SnPb₂SSe₂ (Imm2, #44) by HSE06 hybrid DFT -> computed energy band gap 0.33 eV
Sn₅PbSe₆(0 1 0) slab (C2/m, #12), 6.3 Å film by MACE-MPA-0 (machine-learned potential) -> surface energy γ 0.43 J m⁻²
InAuSc(112̄0) slab (P6̄m2, #187), 11.6 Å film by r2SCAN+SOC -> DOS within ~0.2 eV of E_F 0.811 states/eV per atom
WFr₂OCl₅(1 0 0) slab (I4mm, #107), 3.6 Å film by r2SCAN meta-GGA -> work function Φ 4.22 eV
Ti₅Te₈ (C2/m, #12), V_Te⁰ defect (site 1 of 3), 26-atom cell, Te-rich by r2SCAN meta-GGA -> formation enthalpy 2.96 eV
MoAs2 (C2/m), (110) surface, 9.1 Å film by r2SCAN+SOC (remark: doubtful: it includes the strain energy of another functional's geometry) -> surface energy γ 1.12 J m⁻²
Mn6ZnGeN2 (P4/mmm) by r2SCAN meta-GGA (remark: doubtful) -> a 3.994 angstrom, lattice parameter c 7.938 angstrom
In₅PAs₂Sb₂ (Imm2, #44) by DFT (PBEsol) -> atomic volume 30.0 Å^3/atom
Bi₂RhY(1 0 0) slab (P4/nmm, #129), 6.8 Å film by r2SCAN+SOC -> work function Φ 3.99 eV
ZnRh₂Hf (Fm3̄m, #225), V_Zn⁰ defect, 32-atom cell, from the pure elements by r2SCAN+SOC (remark: doubtful: it includes the strain energy of another functional's geometry) -> formation enthalpy 2.51 eV
V₂W₂S₅Se₃ (P3m1, #156), Ta_W defect (site 2 of 2), 1 in 6 by GAM -> DOS within ~0.4 eV of E_F 0.297 states/eV per atom, electron spin polarization in an energy window around E_F -6.70 %, total magnetic moment per cell 5.962 Bohr magnetons, maximum site-projected spin moment 1.244 Bohr magnetons
Ti₃Zr₃Ge₂P (P6̄2m, #189) by PET-OMAD-S (machine-learned potential) -> formation enthalpy -0.99 eV atom⁻¹
SnRh₈(0 0 1) slab (I4/mmm, #139), 7.7 Å film by r2SCAN meta-GGA -> average nearest-neighbor distance 2.624 angstrom, separation of the film's two opposite outermost atomic planes 6.141 angstrom, separation of the closest pair of atoms 2.604 angstrom
ZnBeS₂(0 1 0) slab (Pmc2₁, #26), 12.5 Å film by DFT-LDA -> VBM depth below vacuum 6.19 eV
MoW₃Ge₂Si₆ (C2/m, #12), As_Si defect (next to 3 Mo, 5 Si and 2 W), 1 in 18 by r2SCAN+D3(BJ)-ATM -> substitution energy 1.13 eV
CuCo₂Nb (Fm3̄m, #225), Ag_Cu defect, 1 in 8 by LAK -> DOS within ~0.4 eV of E_F 0.452 states/eV per atom
NiIr₂Ge₄, (001) slab, about 11 Å thick (on the ordered crystal's own axes), with Ru for the outermost Ir by DFT (PBEsol) -> work function Φ 4.49 eV
ordered W₀.₈Mo₀.₂C (P6̄m2, #187), Nb_W defect (site 1 of 2), 1 in 16 by r2SCAN+SOC (remark: doubtful: it includes the strain energy of another functional's geometry) -> substitution energy -0.09 eV
InPdPtZr (F4̄3m, #216) by HSE06 hybrid DFT -> DOS within ~0.2 eV of E_F 0.504 states/eV per atom, average band velocity magnitude at E_F 5.275 10⁵ m/s
PbK₂O₃ (Cmc2₁, #36), N_O defect (next to 2 Pb), 1 in 18 by r2SCAN+rVV10 (remark: doubtful: it includes the strain energy of another functional's geometry) -> substitution energy 4.67 eV
Fe₂Nd₂O₃Se₂(1 0 0) slab (I4/mmm, #139), 3.9 Å film by EV93 -> work function Φ 4.02 eV
RhZnSb (F-43m), neutral Sb vacancy, 24-atom cell, from the pure elements by rMS-RPBEl (remark: doubtful: it includes the strain energy of another functional's geometry) -> formation enthalpy 2.82 eV
ordered Sb₂Te₀.₅Se₂.₅ (Cm, #8) by PET-OMat-S+D3(BJ) (machine-learned potential) -> bulk modulus K 31 GPa
TiSiSb (P4/nmm), (100) surface, 5.4 Å film by r2SCAN meta-GGA -> work function Φ 4.38 eV